DFT results

Compound	System	Method	Remark	Energy above the polar Pca2_1 film [meV per formula unit]
monoclinic (P21/c) HfO2	clamped to the polar phase's (011) plane at -3% biaxial strain, in its own lowest orientation	LDA	not checked against measurements	-93.7
magnesium-doped tetragonal ZrO2 (space group P42/nmc) with Mg on 3.12% of its cation sites and compensating vacancies on 1.56% of its O sites	εxx = εyy = -3% referred to the polar phase's (001) plane, this phase's own lowest-energy orientation, one SQS realization, Zr31MgO63	r²SCAN	the same calculation in r2SCAN+rVV10 missed its lab check	-14.1
polar orthorhombic (Pca21) Hf0.5Zr0.5O2 with Al on 6.25% of the cation sites and compensating vacancies on 1.56% of the O sites	clamped to the polar phase's (111) plane at -1% biaxial strain, in its own lowest orientation, one quasi-random Hf15Zr15Al2O63 cell	LDA	not checked against measurements	0.0
gadolinium-doped tetragonal ZrO2 (space group P42/nmc) with Gd on 6.25% of its cation sites and compensating vacancies on 1.56% of its O sites	εxx = εyy = -3% referred to the polar phase's (001) plane, this phase's own lowest-energy orientation, one SQS realization, Zr30Gd2O63	GGA-PBEsol	the same calculation in r2SCAN+rVV10 missed its lab check	-36.3
antipolar orthorhombic Pbca Hf0.5Zr0.5O2 with an yttrium cation fraction of 6.25% and a compensating oxygen-vacancy concentration of 1.56% of O sites	εxx = εyy = 0% referred to the polar phase's (111) plane, this phase's own lowest-energy orientation, one SQS realization, Hf15Zr15Y2O63	r2SCAN+rVV10	not checked against measurements	-12.7
gallium-doped tetragonal Hf0.5Zr0.5O2 (space group P42/nmc) with Ga on 6.25% of its cation sites and compensating vacancies on 1.56% of its O sites	εxx = εyy = 0% referred to the polar phase's (001) plane, this phase's own lowest-energy orientation, one SQS realization, Hf15Zr15Ga2O63	HSE06 on r2SCAN+rVV10 geometries	the same calculation in r2SCAN+rVV10 missed its lab check; the tetragonal cell is distorted, and is tetragonal only on average	17.4
antipolar orthorhombic Pbca HfO2 with a strontium cation fraction of 3.12% and a compensating oxygen-vacancy concentration of 1.56% of O sites	εxx = εyy = +1% referred to the polar phase's (111) plane, this phase's own lowest-energy orientation, one SQS realization, Hf31SrO63	r²SCAN	not checked against measurements	-11.7
monoclinic (P21/c) ZrO2	clamped to the polar phase's (001) plane at -2% biaxial strain, in its own lowest orientation	LDA	not checked against measurements	-28.9
polar orthorhombic (Pca21) Hf0.5Zr0.5O2 with Ce on 6.25% of the cation sites	clamped to the polar phase's (001) plane at +2% biaxial strain, in its own lowest orientation, one quasi-random Hf15Zr15Ce2O64 cell	GGA-PBEsol	not checked against measurements	-10.9
antipolar orthorhombic Pbca HfO2 with a calcium cation fraction of 3.12% and a compensating oxygen-vacancy concentration of 1.56% of O sites	εxx = εyy = +2% referred to the polar phase's (001) plane, this phase's own lowest-energy orientation, one SQS realization, Hf31CaO63	r²SCAN	not checked against measurements	-24.8
polar orthorhombic HfO2 with Ce substituting for 6.25% of the cations	εxx = εyy = -1% referred to the polar phase's (001) plane, this phase's own lowest-energy orientation, one SQS realization, Hf30Ce2O64	LDA	not checked against measurements	0.0
antipolar orthorhombic Pbca HfO2 with a magnesium cation fraction of 3.12% and a compensating oxygen-vacancy concentration of 1.56% of O sites	εxx = εyy = -2% referred to the polar phase's (001) plane, this phase's own lowest-energy orientation, one SQS realization, Hf31MgO63	LDA	not checked against measurements	-47.6
HfO2:Al (6.25 cat%) in the monoclinic P21/c phase with compensating V_O on 1.56% of sites	εxx = εyy = -2% referred to the polar phase's (111) plane, this phase's own lowest-energy orientation, one SQS realization, Hf30Al2O63	r2SCAN+rVV10	not checked against measurements; the polar phase is strongly distorted; the monoclinic phase is strongly distorted	4.4
polar orthorhombic (Pca21) Hf0.5Zr0.5O2 with Gd on 6.25% of the cation sites and compensating vacancies on 1.56% of the O sites	εxx = εyy = +3% referred to the polar phase's (111) plane, this phase's own lowest-energy orientation, one SQS realization, Hf15Zr15Gd2O63	GGA-PBEsol	not checked against measurements	0.0
Hf0.5Zr0.5O2, tetragonal, S.G. P42/nmc, 6.25% of cation sites occupied by Ti	εxx = εyy = 0% referred to the polar phase's (001) plane, this phase's own lowest-energy orientation, one SQS realization, Hf15Zr15Ti2O64	LDA	the same calculation in r2SCAN+rVV10 missed its lab check	38.7
polar orthorhombic ZrO2 (space group Pca2_1) with 6.25% of the cations replaced by Y and 6.25% by Nb	εxx = εyy = -2% referred to the polar phase's (001) plane, this phase's own lowest-energy orientation, one SQS realization, Zr28Y2Nb2O64	HSE06 on r2SCAN+rVV10 geometries	not checked against measurements	-19.5